Computed values

1. ordered Hf₀.₅Zr₀.₅O₂ (Pc, monoclinic), Si substituting for Hf complexed with Sr substituting for Hf, polar orthorhombic phase, Hf and Zr in alternate (001) planes, charge -1, spin 1/2, about C1 symmetry, nucleus: Sr with 8 O at 2.35 to 2.93 Å, part of the defect, 4.54 Å from the atom with the most spin: HSE06 hybrid DFT (remark: this charge is never the stable one; the isotropic part lacks core polarization) isotropic ⁸⁷Sr hyperfine coupling constant -4.40 MHz, axial part (A∥ − A_iso)/2 of the ⁸⁷Sr hyperfine interaction -1.28 MHz